According to harmonic transition-state theory on r²SCAN+rVV10//rev-vdW-DF2, the surface reaction HCOOH* → HCOO* + H* over Ru(10-15) in the presence of 1.8 adsorbed acac groups per nm² (1.69 nm² cell, acac: acetylacetonate) (remark: the same calculation in rev-vdW-DF2 missed its lab check on clean surfaces' barriers; the barrier may be far too high, as the path may not begin at the reactant's lowest pose; any barrier to entering the layer is left out) has a decadic logarithm of the reactive sticking coefficient at 300 °C in the absence of blocking by the layer of 0.0.